DFT results

| compound | space group | system | theory | remark | result |
|---|---|---|---|---|---|
| PbGeSi₄N₈ | R3m, no. 160 | - | HSE06@PBE | - | theoretical E_gap 2.0 eV |
| SnRh | P2₁3, no. 198 | [110] axis strained uniaxially by -1% | DFT (LDA) | doubtful | electronic density of states near the Fermi level (within about 0.2 eV) 0.232 states/eV per atom |
| ordered Sn₀.₅Si₄.₅C | Cm, no. 8 | [010] axis strained uniaxially by -1% | DFT (LDA) | - | electronic density of states near the Fermi level (within about 0.4 eV) 0.135 states/eV per atom; σ_uniaxial (tensile > 0) -1.353 GPa |
| Cr₄MgSe₈ | R3m, no. 160 | - | DFT-PBE | - | average volume per atom 21 Å³/atom |